Within r2SCAN, CoMnS4 [P21/c] is found to have a theoretical band gap of 0.00 eV.

Within r2SCAN, SrPuO3 [Imma] is found to have a theoretical band gap of 0.93 eV.

Within HSE06, ZnCuF4 [Cmmm] is found to have a theoretical band gap of 3.98 eV.

Within HSE06, NiYCaSe3 [C2/m] is found to have a theoretical band gap of 1.34 eV.